Calculated properties

r²SCAN predicts that In2ZnBa8 [C2/m, no. 12] has a field gradient Vzz (Zn) of -1.83 ×10²¹ V/m², a field gradient's asymmetry (Zn) of 0.60, a quadrupole coupling size (Zn) of 5.41 MHz, a highest NQR line (Zn) of 1.53 MHz, a field gradient Vzz (In) of -7.18 ×10²¹ V/m² and a field gradient's asymmetry (In) of 0.60.
r²SCAN predicts that Zr3NiRhIrAl3 [P-6] has a field gradient Vzz (Ir) of 45.2 ×10²¹ V/m² and a field gradient's asymmetry (Ir) of 0.00.
r²SCAN predicts that AuVNb6 [Cmmm, no. 65] has a field gradient Vzz (Au) of -8.39 ×10²¹ V/m² and a field gradient's asymmetry (Au) of 0.11.
r²SCAN+rVV10 predicts that Bi6IrNi [C2/m, no. 12] has a field gradient Vzz (Ir) of 2.54 ×10²¹ V/m² and a field gradient's asymmetry (Ir) of 0.98.
r²SCAN gives AuPd14Sc [P4/mmm, no. 123] a field gradient Vzz (Au) of 2.43 ×10²¹ V/m² and a field gradient's asymmetry (Au) of 0.00.
r²SCAN+rVV10 gives PtHg2Tl2Br8 [C2/m, no. 12] a field gradient Vzz (Hg) of -48.2 ×10²¹ V/m², a field gradient's asymmetry (Hg) of 0.31, a quadrupole coupling size (Hg) of 451 MHz and a highest NQR line (Hg) of 229 MHz.
r²SCAN predicts that Cs4Au3 [I-43d] has a field gradient Vzz (Au) of -0.77 ×10²¹ V/m² and a field gradient's asymmetry (Au) of 0.00.
r²SCAN predicts that IrRh2V [Cmcm, no. 63] has a field gradient Vzz (Ir) of 7.51 ×10²¹ V/m², a field gradient's asymmetry (Ir) of 0.97, a quadrupole coupling size (Ir) of 148 MHz and a highest NQR line (Ir) of 84.9 MHz.